Simulation summary

| Crystal | Space group | System | Theory | Remark | Conduction-band effective mass [m0] |
|---|---|---|---|---|---|
| Ca2MnS3 | #164 | keeping the Ca2MgS3 lattice | DFT-r2SCAN | - | 0.49 |
| SrNb2S6 | #162 | - | DFT-r2SCAN | doubtful | 1.24 |
| RbTaP2O8 | #12 | - | SCAN | - | 1.29 |
| PbSbAsO6 | #149 | - | LMBJ | - | 0.45 |
| Mg2TaN3 | #15 | [010] axis strained uniaxially by -1.5% | DFT-PBEsol | - | 0.57 |
| Ge2TiSiO8 | #47 | - | DFT-PBEsol | - | 0.77 |
| ZrO2 | P42/nmc | +1.5% shear strain between [001] and [110] | DFT-PBEsol | - | 0.76 |
| Se (elemental selenium) | #20 | - | rev-vdW-DF2 | - | 0.91 |
| YScAl2N4 | #119 | - | DFT-r2SCAN | doubtful | 0.43 |
| ZnN6 | #5 | -1% (001) biaxial strain | DFT-HSE06 | doubtful | 1.45 |
| anti-Ruddlesden–Popper Ca4As2O | I4/mmm | +1.5% biaxial strain in the (100) plane, other dimensions held | DFT-PBEsol | - | 0.26 |
| LiAl2IO6 | #146 | - | DFT-r2SCAN | - | 0.75 |
| MoWN4 | #187 | +3% (11-20) biaxial strain | DFT-PBEsol | doubtful: two programs disagree under PBEsol | 0.48 |
| SrLu2HfO6 | #148 | -2% (0001) biaxial strain | DFT-HSE06 | - | 0.44 |
| Mg3Zn3S2Se4 | Cm | - | DFT-PBEsol | - | 0.16 |
| C20H17ClN2O4 | P1 | at 2 GPa | MGGAC | doubtful | 5.03 |